First-principles data

monoclinic hafnium oxide, substitutional Ru impurity at the Hf site (Ru_Hf), q = +2, S = 1, approximate C1 symmetry | DFT-HSE06 | total net spin on hafnium atoms: 0.01 electrons | total net spin on oxygen atoms: 0.61 electrons | total net spin on ruthenium atoms: 1.38 electrons